Calculated properties

According to HSE06@PBE, Al₃P₂As in Imm2, no. 44 (+1% [001] uniaxial strain) has a computed E_g (direct) of 2.279 eV.
According to HSE06@PBE, Mo₂S₃Se in P3m1, no. 156 (-0.5% [11-20] uniaxial strain) has a computed E_g (direct) of 1.978 eV.
At the r²SCAN level, an atomically thin sheet of NbSI₂ shows a computed E_g (direct) of 0.736 eV.
According to r²SCAN, a sheet of WSeTe (+1.2% biaxial strain in its plane) has a computed E_g (direct) of 1.234 eV.
At the HSEsol level, Ca2ZrTiO6 in P4/mmm (on the lattice of Sr2ZrTiO6) shows a computed E_g (direct) of 3.509 eV.
At the HSE06@PBE level, ZnHfP2 in R3m (at 2 GPa) shows a computed E_g (direct) of 2.392 eV.
According to GW (G0W0@PBE), Pb2ZrTiO6 in P4/mmm has a computed E_g (direct) of 2.566 eV.
At the HSE level, Sr2HfPbO6 in Fm-3m shows a computed E_g (direct) of 3.850 eV.